Computed values

| Compound | Space group | Case | Method | Remark | Result |
|---|---|---|---|---|---|
| cubic TiAl3 | - | In_{Al} center, substitution level 1/24 | r²SCAN | - | mean density of states in a window of roughly ±0.4 eV centred on EF 0.522 states/eV per atom |
| PbSn4S5 | I4, No. 79 | S_{Sn} (q = 0) center, 30-atom simulation cell | r²SCAN | doubtful: the cells may differ in a second way, such as a distortion that only some of them made, so their differences needn't come from the stated change | computed largest Eg near the Fermi energy 0.338 eV; computed gap between the highest occupied and lowest unoccupied levels 0.338 eV |
| γ-Nb4N3 | I4/mmm, No. 139 | W_{Nb} center (5-fold site), substitution level 1/20 | PBEsol | - | mean density of states in a window of roughly ±0.4 eV centred on EF 0.390 states/eV per atom |
| omega-phase Ti | - | Zr_{Ti} center (14-fold site), substitution level 1/36 | BEEF-vdW | doubtful: it includes the strain energy of another functional's geometry | energy of substitution 0.25 eV |
| MgCu2In | P63/mmc | - | PBEsol | - | C33 164.5 GPa; C44 35.07 GPa; ν (Hill average) 0.302; isotropic aggregate VP 4.605 km/s; polycrystalline shear wave velocity 2.451 km/s; Debye temperature ΘD from the average sound velocity 321.9 K |
| Bi3GaO6(001) surface | P2_1/c, No. 14 | 16.2 Å thick film | PBEsol | doubtful: the cells may differ in a second way, such as a distortion that only some of them made, so their differences needn't come from the stated change | CBM depth below vacuum 2.97 eV |
| Cu3AuIn8 | P422 | - | PBEsol | - | bulk elastic modulus 78 GPa |
| RbK2Cu3As2 | R-3m, No. 166 | V_{K} (q = 0) center, supercell size: 32 atoms, reference: pure elements | HSE06 | doubtful: it includes the strain energy of another functional's geometry | defect formation enthalpy ΔHf 2.10 eV |
| Cr2As(100) surface | P4/nmm, No. 129 | 10.5 Å thick film | PBEsol | doubtful | total magnetic moment per atom 0.49 Bohr magnetons per atom |
| V3Ru4Ni | I4/mmm, No. 139 | - | PBEsol | without LO-TO splitting | maximum zone-center phonon frequency (no LO-TO splitting) 307 1/cm |
| Hf3Zr2CN4 | I4/mmm, No. 139 | - | PBEsol | - | mean density of states in a window of roughly ±0.2 eV centred on EF 0.277 states/eV per atom; modulus of rigidity (Hill average) 174.8 GPa; VRH-averaged elastic modulus E 431.8 GPa; C11 491.6 GPa; C12 213.2 GPa; C13 109.4 GPa |
| TiZn3(0001) surface | P6_3/mmc, No. 194 | 4.3 Å thick film | N12-SX | - | WF 4.35 eV |
| Nb2WCN2 | P-6m2 | F substituting for N, 1 in 8 | r²SCAN | - | mean density of states in a window of roughly ±0.4 eV centred on EF 0.306 states/eV per atom |
| Ti6CN3 | P2_1/m, No. 11 | - | r²SCAN | - | V/N 11.1 A^3/atom |
| LiNbWO6(100) surface | P-42_1m, No. 113 | 9.4 Å thick film | r2SCAN+rVV10 | - | ionisation energy 8.01 eV |
| Cs2Zn3S4 | Ibam, No. 72 | V_{Cs} (q = 0) center, supercell size: 36 atoms, reference: pure elements | HSE06 | doubtful: it includes the strain energy of another functional's geometry | defect formation enthalpy ΔHf 3.79 eV |
| MgScGaSe4 | P222, No. 16 | - | LDA | doubtful: it includes the strain energy of another functional's geometry | mixing energy relative to MgSc2Se4 and MgGa2Se4 in the P-42m structure 21.41 meV/atom |
| Sc2ZrN3 | Immm | (001) surface, 9.5 Å film | r2SCAN+D3(BJ) | - | mean density of states in a window of roughly ±0.2 eV centred on EF 0.307 states/eV per atom |
| InGaAl2O6 | C2/c | (001) surface, 5.2 Å film | TM | - | CBM depth below vacuum 5.09 eV |
| MgY2Rh | P4/mmm, No. 123 | In_{Mg} center, substitution level 1/8 | PET-OMat-S (machine-learned potential) | - | energy of substitution -1.02 eV |
| Fe3Co3PdNi9 | Pm, No. 6 | Ag_{Co} center (next to 1 Co, 2 Fe, 7 Ni and 2 Pd), substitution level 1/6 | SevenNet-l3i5 (machine-learned potential) | - | energy of substitution 0.69 eV |
| Ba2PdCu3Sb4 | P-4m2, No. 115 | V_{Cu} (q = 0) center (4-fold site), 30-atom simulation cell | r²SCAN | - | mean density of states in a window of roughly ±0.4 eV centred on EF 0.409 states/eV per atom |
| Pb4S2SeTe | Pmm2, No. 25 | Sb_{Te} center, substitution level 1/4 | PET-OMat-S (machine-learned potential) | - | energy of substitution 1.28 eV |
| Ti2TaRu6Al3 | P-3m1, No. 164 | Ti_{Al} (q = 0) center (site 1 of 2), 36-atom simulation cell | r²SCAN | - | mean density of states in a window of roughly ±0.4 eV centred on EF 0.580 states/eV per atom |